Simulation summary

The V_Ta–F complex in tantalum diboride in No. 191 (F coordination: 1 B, host B off-site) was studied in RPBE on rescaled r2SCAN geometries (remark: not checked against measurements; the real crystal is probably full of vacancies, unlike this ideal one), where its binding energy of interstitial fluorine to the vacancy excluding ZPE (positive for attraction) equals 3.55 eV and its F–vacancy binding energy (relative to interstitial F, positive for attraction, with r2SCAN ZPE correction) equals 3.54 eV.